Simulation summary

| compound | space group | case | method | remark | calculated widest gap near the Fermi level [eV] | net spin moment of the cell [μB] | largest spin moment on one atom [μB] |
|---|---|---|---|---|---|---|---|
| In2AlPAs2 | P1, no. 1 | point defect Si_Al (next to 4 As), 1 in 4 | M11 | doubtful | 2.102 | 0.000 | 0.000 |